formula, symmetry, case, functional, remark, result
triclinic Mo₂ZnO₄ (molybdenum zinc oxide), P-1, "neutral zinc vacancy, 42-site supercell", HSE06, -, DOS near EF (about ±0.4 eV) 0.125 states/eV per atom
tetragonal Ta-Cu-Al compound TaCu₂Al, P4/mmm, -, r2SCAN+SOC, -, DOS near EF (about ±0.4 eV) 0.472 states/eV per atom
Cr3Ge, Pm-3n, "Cu substituting for Ge, 1 in 8", HSE06, -, DOS near EF (about ±0.4 eV) 0.539 states/eV per atom
Zr7TiN8, P4/mmm, "neutral B interstitial, 32-atom cell", r2SCAN+SOC, -, DOS near EF (about ±0.4 eV) 0.297 states/eV per atom
orthorhombic ScFe₂CP, Cmcm, "neutral iron-on-phosphorus antisite defect, 30-site supercell", MS-PBEl, -, DOS near EF (about ±0.4 eV) 0.557 states/eV per atom
trigonal Ni-Hf-Ti compound Ni₉HfTi₈, P31m, -, PBEsol, -, DOS near EF (about ±0.4 eV) 1.190 states/eV per atom; mixing enthalpy with respect to P31m NiTi and P31m NiHf 12.68 meV per atom
tetragonal Mg-Hf-Zr compound MgHfZr₆, P4/mmm, -, HSE06, -, DOS near EF (about ±0.4 eV) 0.942 states/eV per atom
romarchite (tin(II) oxide), -, "substitutional thallium on the tin site, Tl doping level: 12.5%", rVV10, -, DOS near EF (about ±0.4 eV) 0.135 states/eV per atom
orthorhombic nickel bismuthide, Cmcm, "substitutional iron on the nickel site, 1/12 substitution", r²SCAN, -, DOS near EF (about ±0.4 eV) 0.642 states/eV per atom; spin polarisation in the vicinity of the Fermi level -9.85 %; net magnetic moment of the simulation cell (spin only) 3.124 μB; largest local magnetic moment (spin contribution) 2.910 μB
tetragonal Y-Pt-Ga compound YPt₆Ga, P4/mmm, "substitutional tin on the gallium site, 1/4 substitution", HSE06, -, DOS near EF (about ±0.4 eV) 0.468 states/eV per atom
Sr5Cu3, Fmmm, "neutral Cu vacancy (9-fold site), 32-atom cell", r2SCAN+SOC, -, DOS near EF (about ±0.4 eV) 0.722 states/eV per atom
EuTaO4, C2/c, "N substituting for O (3-fold site), 1 in 16", PBEsol, -, DOS near EF (about ±0.4 eV) 1.023 states/eV per atom; spin polarisation in the vicinity of the Fermi level 99.81 %; net magnetic moment of the simulation cell (spin only) 23 μB; largest local magnetic moment (spin contribution) 6.062 μB
NiCuAl4, P-3m1, -, LDA, -, DOS near EF (about ±0.4 eV) 0.392 states/eV per atom
monoclinic Pt₆Ni₅Si (platinum nickel silicide), C2/m, "substitutional silver on the nickel site (site 3 of 3), 1/15 substitution", PBEsol, doubtful, DOS near EF (about ±0.4 eV) 1.275 states/eV per atom; net magnetic moment of the simulation cell (spin only) 10.91 μB
tetragonal Ba-Rh-Ir-Sn compound Ba₂Rh₃IrSn₄, P-4m2, "neutral rhodium vacancy (4-fold site), 30-site supercell", r²SCAN, -, DOS near EF (about ±0.4 eV) 0.581 states/eV per atom
tetragonal Ba-Mn-Bi compound BaMn₂Bi₂, I4/mmm, "substitutional selenium on the bismuth site, 1/10 substitution", r²SCAN, not the ground state, DOS near EF (about ±0.4 eV) 0.481 states/eV per atom; spin polarisation in the vicinity of the Fermi level -43.90 %; net magnetic moment of the simulation cell (spin only) 46.94 μB; largest local magnetic moment (spin contribution) 4.522 μB